DFT results

## A-La2O3, fluorine-vacancy pair (F_O–V_O), charge -1, spin 1, on the O site with 6 La at a mean 2.73 Å and the O site with 4 La at a mean 2.39 Å, about Cs symmetry, nucleus: La with 6 O at 2.41 to 3.04 Å, with the most spin
HSE06 hybrid DFT results
net spin within the atom's Voronoi cell: 0.470 electrons
net s-electron spin within the atom's projector augmented-wave sphere: 0.007 electrons
atomic p spin population ρ_p (PAW sphere): 0.019 electrons
integrated d spin density inside the atomic PAW sphere: 0.162 electrons
f-orbital spin population in the atom's PAW sphere: 0.021 electrons

## anatase TiO2 (I41/amd), substitutional selenium impurity at the oxygen site
r2SCAN with HSE06 band edges results
remark: an unsure finite-size correction; the host's gap is unsure
transition level ε(6+/4+) measured from the VBM: 2.23 eV
transition level ε(6+/4+) measured down from the CBM: 1.41 eV

## zircon (ZrSiO4), phosphorus-vacancy pair (P_Si–V_Si), charge 0, spin 1/2, about Cs symmetry, nucleus: Zr with 8 O at 2.11 to 2.26 Å, 2.15 Å from the atom with the most spin
PBEsol on HSE06 geometries results
remark: the isotropic part lacks core polarization
⁹¹Zr anisotropic hyperfine coupling constant b (A∥ = a + 2b): -0.55 MHz

## amorphous Al2O3 on amorphous SiO2, O atom (bonded to 2 Si at 1.61 to 1.62 Å with an angle of 150°; 2.3 Å from the defect's centre; 6.5 Å into the amorphous SiO2 from the other interface) at an O vacancy (charge +1; spin moment 1 μB; 5.9 Å into the amorphous SiO2 from the interface) in a stack
HSE06 hybrid DFT results
remark: one small model of the interface
ground-state IAO charge of O: -0.91 e